| crystal | symmetry | system | method | remark | result | experiment |
|---|---|---|---|---|---|---|
| orthorhombic Cu2SnSSe2 | Cmc2_1, no. 36 | (110) slab, slab thickness = 5.9 Å | optPBE-vdW | - | ionization energy 5.26 eV | - |
| Cu2Sb-type manganese aluminum germanide | - | - | PBEsol+DMFT | - | max. long-lived d moment (PM state) 2.126 Bohr magnetons; highest instantaneous on-site magnetic moment of the d electrons 2.695 Bohr magnetons | - |
| rhombohedral Ga4BAs3Sb2 | R3m, no. 160 | - | PBEsol | - | calculated energy of the lowest unoccupied state relative to the highest occupied state 0.000 eV | - |
| orthorhombic Pd2In | Pnma, no. 62 | - | r²SCAN+SOC | - | volume per atom 16.5 A^3/atom | - |
| gamma-indium(II) selenide | R3m, no. 160 | - | HSE06+D3 | - | calculated largest energy gap near the Fermi level 1.213 eV; calculated energy of the lowest unoccupied state relative to the highest occupied state 1.213 eV | band gap 1.29 eV (γ) |
| Sr2GeS4 | P21/m | Ca substituting for Sr (site 2 of 2), 1 in 8 | PET-OMat-S+D3(BJ) (machine-learned potential) | - | substitutional energy 0.45 eV | - |
| Sn3CuO4 | - | phosphorus atom occupying an oxygen lattice site (P(O)) (next to 4 Sn) in a sheet, on 1 of 16 sublattice sites | HISS | - | DOS within ~0.4 eV of EF 0.228 states/eV per atom | - |
| tetragonal Na2CdSiSe4 | I-4, no. 82 | - | HSEsol | - | calculated direct band gap 2.966 eV | - |
| YbHg2 | - | film, in (11-20) orientation,, thickness: approx. 10 Å | TASK | - | work function 3.41 eV | - |
| tetragonal SrRhGa | P4/nmm, no. 129 | (101) slab, slab thickness = 11.2 Å | LDA | doubtful: it includes the strain energy of another functional's geometry | surface energy per unit area 1.22 J m-2 | - |
| Ba2MgAu6Al | - | film, in (11-20) orientation,, thickness t ≈ 10 Å (ordered-cell indices), Pt substitution at the outermost Au sites | GAM | - | DOS within ~0.2 eV of EF 0.361 states/eV per atom | - |
| orthorhombic HfZr5N3 | Cmmm, no. 65 | neutral zirconium monovacancy (V(Zr)) (site 4 of 4), 36-atom supercell | HSE06 | - | DOS within ~0.4 eV of EF 0.424 states/eV per atom | - |
| Mg3Ir2Ag | - | film, in (110) orientation,, thickness t ≈ 11 Å (ordered-cell indices), Pd substitution at the outermost Ag sites | BEEF-vdW | - | work function 4.48 eV | - |
| trigonal BaZrPd2Sb2 | P-3m1, no. 164 | (11-20) slab, slab thickness = 9.1 Å | r²SCAN+SOC | doubtful: it includes the strain energy of another functional's geometry | surface energy per unit area 0.84 J m-2 | - |
| hexagonal Ta2Nb3CN4 | P-6m2, no. 187 | vanadium atom occupying a niobium lattice site (site 2 of 2), on 1 of 12 sublattice sites | r2SCAN | - | DOS within ~0.4 eV of EF 0.309 states/eV per atom | - |
| tetragonal BaMn2As2O | P4/mmm, no. 123 | - | PBEsol | - | DOS within ~0.4 eV of EF 0.608 states/eV per atom; maximum local spin moment 3.039 Bohr magnetons | - |